Computed values

formula  symmetry  case  method  net spin on all the Ga atoms [electrons]  net spin on all the In atoms [electrons]  net spin on all the N atoms [electrons]  net spin on all the O atoms [electrons]  net spin on all the Si atoms [electrons]  net spin on all the Zn atoms [electrons]
IGZO  P2/m  Si_Ga-N_O, row-ordered Ga/Zn, q = +1, S = 1/2, O site coordinated by 2 Ga and 2 Zn (mean distance 2.03 Å), approximately C1 symmetry  r2SCAN on HSE06 geometries  -0.01  0.00  0.79  0.20  -0.01  0.02